perturbation theory for the dielectric response (r²SCAN) gives BaSbO3 [R-3] an electronic dielectric constant used for the polaron calculation of 6.02. linear response in r²SCAN predicts that Nb3ZrN3 [Pm-3m] (spin-orbit: if heavy) has an EPC constant λ (r2SCAN, SOC-corrected where applicable) of 0.81. HSE06 with spin-orbit coupling where it matters, averaged at 300 K gives CsKS [F-43m] a HSE06 mean hole effective mass m_h* of 2.21 mₑ. hybrid DFT (HSE06) gives ordered Hg0.25Cd0.75Se [Pmn2_1] a calculated VBM–CBM gap of 1.14 eV.